InBP2 (space group P3m1) by DFT-r2SCAN → density of states within about 0.4 eV of the Fermi energy 0.072 states/eV per atom
CuMo9Ti2 (space group C2/m), +1.12% shear strain between [100] and [001] by DFT-PBEsol → density of states within about 0.4 eV of the Fermi energy 0.736 states/eV per atom, elastic strain energy 0.538 meV atom⁻¹
ordered Ta0.25Nb0.75O2 (space group C2/m), at 10 GPa by DFT-r2SCAN → density of states within about 0.4 eV of the Fermi energy 0.394 states/eV per atom
Al6Cu6Lu (space group Immm) by DFT-r2SCAN → density of states within about 0.4 eV of the Fermi energy 0.262 states/eV per atom
rhombohedral Bi (space group R-3m) by PBE+D3(BJ) (remark: doubtful: the k-mesh, or the interpolation on it, may be too coarse) → density of states within about 0.4 eV of the Fermi energy 0.204 states/eV per atom
ordered W0.5Mo0.5Se0.75Te1.25 (space group Pm) by r2SCAN+rVV10 → density of states within about 0.4 eV of the Fermi energy 0.260 states/eV per atom
LaIr3GeSi (space group P6/mmm) by DFT-PBEsol → density of states within about 0.4 eV of the Fermi energy 0.291 states/eV per atom, ΔE vs. P-6m2 order -10.09 meV atom⁻¹
Nb2W2S3Se5 (space group P3m1) by DFT-PBEsol → density of states within about 0.4 eV of the Fermi energy 0.370 states/eV per atom
Zr2CN (space group R-3m) by DFT-r2SCAN → density of states within about 0.4 eV of the Fermi energy 0.237 states/eV per atom
Ti2VZrGe2Si6 (space group C2), on the lattice of HfZrTi2Ge2Si6 by DFT-r2SCAN (remark: doubtful: the average over energy may be far from the value at the Fermi level itself, and can even change the other way) → density of states within about 0.4 eV of the Fermi energy 0.326 states/eV per atom
HfMoCN (space group Pm), +1.5% biaxial strain in the (001) plane, other dimensions held by DFT-PBE → density of states within about 0.4 eV of the Fermi energy 0.355 states/eV per atom
ordered Ta0.5Nb0.5C (space group Cm), -0.5% uniaxial strain along [001] by DFT-PBE → density of states within about 0.4 eV of the Fermi energy 0.328 states/eV per atom
CoSrTeO2 (space group P4/mmm) by DFT-PBEsol (remark: doubtful: the average over energy may be far from the value at the Fermi level itself, and can even change the other way) → density of states within about 0.4 eV of the Fermi energy 0.894 states/eV per atom
spinel Co2NiS4, -0.8% uniaxial strain along [110] by DFT-PBEsol → density of states within about 0.4 eV of the Fermi energy 0.513 states/eV per atom, elastic strain energy 0.456 meV atom⁻¹, σ_uniaxial (tensile > 0) -1.201 GPa
W2MoReSe8 (space group P3m1), at 8 GPa by PBE+D3(BJ) → density of states within about 0.4 eV of the Fermi energy 0.237 states/eV per atom, max. atomic spin moment m_s 0.000 μB
In2AlP3 (space group P-3m1) by DFT-PBEsol → density of states within about 0.4 eV of the Fermi energy 0.408 states/eV per atom
Ti2TaCo6Al3 (space group Pmm2), +1.5% biaxial strain in the (001) plane, other dimensions held by optB86b-vdW → density of states within about 0.4 eV of the Fermi energy 0.773 states/eV per atom, spin polarization around the Fermi energy -0.34 %, max. atomic spin moment m_s 0.332 μB
ordered Al1.5Ga1.5N2As (space group Amm2) by PBE+D3(BJ) → density of states within about 0.4 eV of the Fermi energy 0.219 states/eV per atom
Ni9Al2Ge (space group P4/mmm) by DFT-PBEsol (remark: doubtful) → density of states within about 0.4 eV of the Fermi energy 0.773 states/eV per atom, spin polarization around the Fermi energy -23.22 %
ordered VW0.5Mo0.5S4 (space group Pmm2), +3% biaxial strain in the (010) plane, other dimensions held by PBE+D3(BJ) (remark: doubtful) → density of states within about 0.4 eV of the Fermi energy 0.457 states/eV per atom
InZn8Y2Li (space group Pmmm) by DFT-PBE → density of states within about 0.4 eV of the Fermi energy 0.473 states/eV per atom
NiPdLa4O8 (space group C2/m) by DFT-r2SCAN (remark: not the ground state) → density of states within about 0.4 eV of the Fermi energy 0.067 states/eV per atom, spin polarization around the Fermi energy 15.37 %, max. atomic spin moment m_s 1.533 μB
WHfO4 (space group Pmn21), +2.4% biaxial strain in the (001) plane by DFT-PBE → density of states within about 0.4 eV of the Fermi energy 0.417 states/eV per atom, elastic strain energy 10.81 meV atom⁻¹, avg. in-plane stress (+ = tension) 5.817 GPa
NiAuS2 (space group R-3m), on the lattice of AuCrS2 by DFT (LDA) → density of states within about 0.4 eV of the Fermi energy 0.581 states/eV per atom
Zn3SeTe2 (space group C2/m) by DFT-r2SCAN → density of states within about 0.4 eV of the Fermi energy 0.249 states/eV per atom
In2B4Sb3P3 (space group Amm2) by PBE+D3(BJ) → density of states within about 0.4 eV of the Fermi energy 0.386 states/eV per atom
HfMoN2 (space group P-3m1), P-3m1 order with 8% unlike pairs by WC → density of states within about 0.4 eV of the Fermi energy 0.415 states/eV per atom
Ni2CuO4 (space group Fd-3m) by DFT (LDA) → density of states within about 0.4 eV of the Fermi energy 0.772 states/eV per atom, max. atomic spin moment m_s 0.000 μB
ordered TiVS3.5Se0.5 (space group Pm) by optB88-vdW → density of states within about 0.4 eV of the Fermi energy 0.451 states/eV per atom, spin polarization around the Fermi energy -11.42 %, max. atomic spin moment m_s 0.686 μB
WS3 (space group P6/mmm) by DFT-r2SCAN → density of states within about 0.4 eV of the Fermi energy 0.463 states/eV per atom
HfW2TiO8 (space group Cmmm) by DFT-PBE → density of states within about 0.4 eV of the Fermi energy 0.419 states/eV per atom
ScAuBa2Cl8 (space group P4mm) by PBE+D3(BJ) (remark: doubtful) → density of states within about 0.4 eV of the Fermi energy 0.198 states/eV per atom